| formula | symmetry | case | theory | remark | result |
|---|---|---|---|---|---|
| reaction cyclo[CH2CH2CH2CH2CH2CH]* → cyclo[CH2CH2CH2CH2CHCH]* + H* on Mo/N-terminated β-Mo2N(001) | - | - | optB88-vdW//rev-vdW-DF2 | the same calculation in rev-vdW-DF2 missed its lab check | activation barrier from the adsorbed reactant 0.57 eV |
| the gas-phase reaction HfCpEt3 → HfCpHEt2 + C2H4 | - | - | PBE0-D3(BJ)//ωB97M-V | not checked against measurements; the saddle lies below the separated products | activation enthalpy at 298 K (one step) 115.3 kJ/mol |
| clean RuAl(110) surface after uptake of 1.0 I atoms/nm² | - | removal of one surface atom as Ru(g), 1.00 nm² cell | RPBE//r2SCAN+rVV10 | not checked against measurements; an upper bound; its electronic state is in doubt; r2SCAN+rVV10's magnetism here may be an artefact | removal energy (at the easiest site found, with any ligands taken from the surface) 6.76 eV |
| HfSi | Pnma, No. 62 | complex of one Hf atom on an Si site and one Si vacancy | r2SCAN + transition-state theory with r2SCAN vibrations | this method missed its lab check on diffusion in compounds; uses lower magnetic states in which it wasn't relaxed | log10 of the defect's own diffusion coefficient in cm²/s at 300 °C (along b) -20.1 |
| silicon (100) surface, 2×1 dimer reconstruction, with one hydrogen atom on each dimer atom | - | reaction Mo(PhEt)2 → Mo(PhEt)* + PhEt (with further changes of bonds; Mo(PhEt)2 = bis(ethylbenzene)molybdenum), 1.18 nm² cell, gas at 10 Pa | transition-state theory on optB88-vdW//r2SCAN+rVV10 | r2SCAN+rVV10 missed its lab check on sticking probabilities; a lower path may exist; a structure isn't fully relaxed; from a constrained structure, not a true saddle; with estimated vibrations | log10 of the reaction probability per collision (250 °C) -14.6 |
| otherwise clean 2×1 surface of fully strained Si0.5Ge0.5(001) on Si, in-plane strain −2.0% | - | reaction Cl* + H* → HCl(g) (recombinative desorption) at neighbouring atoms of two dimers in one row (Si-Cl and Si-H), 2.36 nm² cell | r2SCAN+rVV10 | one random arrangement of the alloy; the saddle may be that of another motion | Cl-H distance at the transition state (a bond that the reaction forms) 1.29 Å; Si-H distance at the transition state (a bond that the reaction breaks) 3.55 Å; Si-Cl distance at the transition state (a bond that the reaction breaks) 2.69 Å; lower bound on the transition state's imaginary frequency 245 cm-1 |
| Hf(NMe2)4 adsorbed on hydroxylated bixbyite In2O3(111), with 3.4 bridging OH per nm² | - | coverage 0.56 per nm², reacted: HfC8H25N4 (with H from the surface, on In and O) | RPBE-D3//r2SCAN+rVV10 | not checked against measurements; other products may be lower | reactive adsorption energy from the gas (negative if exothermic) -2.13 eV |
| zinc-blende GaAs | - | point defect Ga(As), charge -1, spin 1/2, about C3v symmetry, nucleus: Ga with 4 Ga at 2.38 to 2.55 Å, part of the defect and with the most spin | PBEsol on HSE06 geometries | - | net spin on the atom (in its Voronoi cell) 0.182 electrons |
| gas-phase dissociative ionization e⁻ + SiCl2(SMe) → SiCl(SMe)⁺ + Cl + 2 e⁻ | - | - | r2SCAN-D4//ωB97X-D3(BJ) | not checked against measurements | thermochemical threshold energy at 0 K 11.59 eV |
| ferroelectric orthorhombic HfO2 | - | Mn(i) diffusion, path: the lowest for long-range travel along one line, charge +3 | DFT (PBEsol) | depends on the cell's size; not checked against measurements | migration barrier 2.43 eV; migration volume (positive if pressure raises the barrier) 7.0 Å³ |
| gaseous (CH3)2NCHCH2OH | - | - | ωB97M-V//ωB97X-D3(BJ) | not checked against measurements | adiabatic ionization energy 5.34 eV |
| clean InP(001)-2×4 with mixed dimers | - | neutral Si atom on P's site, 2.77 nm² cell | rev-vdW-DF2//r2SCAN+rVV10 | r2SCAN+rVV10 missed its lab check; a carrier lies partly on the slab's underside | segregation energy from the seventh atomic layer to the top atomic layer (negative if favourable) -0.20 eV; segregation energy from the seventh atomic layer to the third atomic layer (negative if favourable) -0.22 eV; segregation energy from the seventh atomic layer to the fifth atomic layer (negative if favourable) -0.11 eV |
| clean Cu(100) surface | - | tetrakis(ethylmethylamido)hafnium adsorbed, 1.01 nm² cell | r2SCAN+rVV10 | crowded by its periodic images | shortest distance from the molecule's Hf to the surface's Cu 2.91 Å; shortest distance from the molecule's N to the surface's Cu 2.11 Å; elongation of the molecule's most stretched Hf-N bond on adsorption 6 %; net Bader charge of the adsorbed molecule -0.01 e |
| amorphous 2:1:1 indium-gallium-zinc oxide | - | O atom (bonded to 2 In and 2 Zn; 2.94 Å from the defect) at an O vacancy holding one H (charge +1; as H on metal; the missing O was bonded to 2 In and 2 Zn; nearest metals Zn at 2.0 Å, In at 2.2 Å, In at 2.2 Å, Zn at 2.5 Å and Zn at 3.5 Å) | DFT (r2SCAN) | such values missed their lab check; a learned potential made the glass | quadrupole coupling C_Q of ¹⁷O -1.98 MHz; field-gradient asymmetry η 0.83 |
| Al on Ta's site in a stack of monoclinic HfO2(001) between TaC(001) electrodes | - | in the electrode's outer plane at interface 1, at a site bonded to 5 C + 1 O, 7.5×10¹³ per cm² | hybrid DFT (HSE06) | one site in one model; includes another atom's leaving its site | Bader charge of the Al atom 2.34 e |
| β-Si3N4 | P63/m | Nb on Si's site, net spin 1 μB at charge 0 and 2 μB at charge -1 | HISS + one-dimensional multiphonon theory with HSE06 coupling | from an extrapolated curve; other routes probably dominate; such values missed their lab check badly, and real capture can be far faster | direct multiphonon capture cross-section at 300 K (electron capture at charge 0) 3.9e-23 cm² |